{"formula": "C (interstitial) at the CoSi2(111)∥Ti(0001) coincidence interface (CoSi2 termination: Si)", "case": "Γ = 1/0.86 atoms/nm², 7:12 interface supercell, twisted by 10.9°, Ti lattice strained -2.2% and -2.2%", "xc": "PBEsol", "remark": "not checked against measurements; an idealized interface, with no sites tried inside the Ti; the partner has distorted; it's nearly two separate defects in one place; it has slipped into the other material's first layer; the interface was relaxed in a higher electronic state", "segregation energy from its most stable form, which pushes one Co off its site into an interstice, in bulk CoSi2 (negative if bound) (most stable site) [eV]": -4.15}
{"formula": "a shorted capacitor of wurtzite Al0.67Sc0.33N (0001) between Mo(110) electrodes", "case": "8 cation planes thick, ordered alloy with zigzag chains of the rarer cation, bcc Mo strained to fit the film, abrupt single-domain model, with Pt in place of the metal of the electrode's first plane at its top interface, polarized toward the top interface, planes counted from the interface that the polarization points away from", "xc": "r²SCAN+rVV10", "remark": "not checked against measurements; an electrode reconstructed", "DOS at the Fermi level in cation layer 7 [per eV per cation]": 0.0090, "DOS at the Fermi level in cation layer 8 [per eV per cation]": 0.041}
{"formula": "AbbA CbA-stacked ZrSSe/GaSe heterobilayer with ZrSSe on top (Se-Zr-S from the bottom)", "case": "stacking order: bottom → top, anions: uppercase, in-plane lattices: strained to match", "xc": "optB86b-vdW", "remark": "not checked against measurements", "valence band edge referenced to the upper vacuum level [eV]": -5.876, "E_CBM − E_vac (top side) [eV]": -5.286}
{"formula": "CH2CHCH2 adsorbed on the Al-terminated Ni2Al3(10-11) surface", "xc": "r²SCAN+rVV10//rev-vdW-DF2", "remark": "the same calculation in rev-vdW-DF2 missed its lab check", "E_form using CH4 gas and H2 gas as references [eV]": 1.92}
{"formula": "amorphous Ta2O5 with a surface OH concentration of 4.7 per nm²", "case": "reaction O-H* + O-Hf(NEtMe)3* → (O)2Hf(NEtMe)2* + HNEtMe (later ligand exchange; following O-H* + Hf(NEtMe)4 → O-Hf(NEtMe)3* + HNEtMe; the grafted Hf is bonded to one O and one OH of the surface), lateral cell area of 1.27 nm²", "xc": "r²SCAN+rVV10", "remark": "this method missed its lab check on barriers; may be largely strain; one patch of a glass that a learned potential made", "activation barrier relative to an intermediate [eV]": 0.08, "barrier for the back reaction of the adsorbed products [eV]": 1.22, "overall kinetic barrier for reaction and desorption (largest cumulative climb between any state and a later one) [eV]": 0.96}
{"formula": "ZnO with 8.33% cation-site Ca doping in the layered-hexagonal (h-BN-type) phase, layers held planar", "case": "in-plane cell vectors of the wurtzite phase's (0001) plane scaled by +2% biaxial strain, one special quasi-random Zn44Ca4O48 cell", "xc": "r²SCAN+rVV10", "remark": "not checked against measurements", "total energy difference with respect to the wurtzite-phase film [meV per formula unit]": 129.0}
{"formula": "HfO2", "sg": "Pca21", "case": "tungsten at the hafnium position, charge -3, spin 1/2, about C1 symmetry, nucleus: Hf with 7 O at 2.04 to 2.51 Å, 2.94 Å from the atom with the most spin", "xc": "HSE06", "remark": "the electron may be partly the host's own", "Voronoi spin population of the atom [electrons]": -0.019, "integrated d spin density inside the atomic PAW sphere [electrons]": -0.016}
{"formula": "single Al adatom supported on a MoSe2 monolayer sheet", "xc": "transition-state theory on r²SCAN+rVV10", "remark": "this method missed its lab check on barriers", "hopping rate per path in the easiest direction at 25 °C [s⁻¹]": 6.9e+08, "hopping rate per path in the easiest direction at 100 °C [s⁻¹]": 4.3e+09, "hopping rate per path in the easiest direction at 250 °C [s⁻¹]": 3.5e+10, "hopping rate per path in the easiest direction at 400 °C [s⁻¹]": 1.1e+11}
{"formula": "aqueous-phase H3PO4 attack cleaving the B–O linkage of a B(OH)2-OSi(OH)3 cluster representing borosilicate glass", "case": "6 added explicit waters, c(etchant) = 1 mol/L, along the associative path", "xc": "r²SCAN-D4/SMD//B3LYP-D4", "remark": "this method missed its lab check; the change with temperature is unreliable", "log10(k_Eyring/s⁻¹) per bond at 80 °C with 1 mol/L etchant": 3.5, "log10(k_Eyring/s⁻¹) per bond at 160 °C with 1 mol/L etchant": 3.3}
{"formula": "NiAl", "sg": "Pm-3m", "case": "Bi migration by the vacancy mechanism, starting from Bi on Ni's site and a vacancy of Ni, whose lowest pair has Bi moved to Al's site", "xc": "optB86b-vdW on r²SCAN geometries", "remark": "not checked against measurements; an upper bound; activation energies built on it missed their lab check", "migration energy for three-dimensional diffusion [eV]": 2.32, "highest transition-state energy among the impurity hops, referenced to the ground-state impurity–vacancy complex [eV]": 1.07}
{"formula": "hydroxylated w-ZnO(0001) with a bridging OH coverage of 5.6 nm⁻²", "case": "C atom (in C5H13InNO; bonded to 2 H, C and In) of the adsorbed product of the step O-InMe(dmp)* + H2O → O-In(OH)(dmp)* + CH4 (earlier: InMe2(dmp) binds at O-H and loses Me as CH4; dmp = 3-dimethylaminopropyl), at a coverage of 0.92/nm²", "xc": "r²SCAN+rVV10", "remark": "the slab has an unscreened polarization field; the product may have lower forms", "d(C–H) [Å]": 1.09, "r(C-C) [Å]": 1.52, "d(C–In) [Å]": 2.17, "height z (z = 0 at the top heavy atom of the adsorbate-free surface) [Å]": 3.6}
{"formula": "[Ti(C4H5O6)(OH)2(H2O)2]+ (solvent: water)", "case": "distorted octahedral, singlet, ligand bound by 1 alcohol O and 1 alcohol OH, protonated at carboxyl O ×2 and coordinated alcohol O; ligand, in any protonation state: L-tartrate", "xc": "ωB97M-V/SMD//B3LYP-D4 with no outer waters", "ε_HOMO [eV]": -10.646, "lowest unoccupied MO energy (orbital may be spatially diffuse) [eV]": 0.179, "implicit-solvent free energy of solvation [kJ mol⁻¹]": -361.2, "dipole moment about the center of mass [D]": 12.24}